Computed values

PBEsol+DMFT gives Pd₁₃Ti₃ (space group P6̄m2, #187) (with the lattice vectors of Ti₃Ni₁₃) (remark: doubtful: differences from other cells or methods may come from unequal k-meshes, smearings or other settings) a mass enhancement of the quasiparticles of 1.042.
PBEsol+DMFT predicts that Ni₄Se (space group I4̄2m, #121) (with the lattice vectors of Pd₄Se) (remark: doubtful: a control may not isolate what it is meant to, or may not be quite as described) has a mass enhancement of the quasiparticles of 3.119.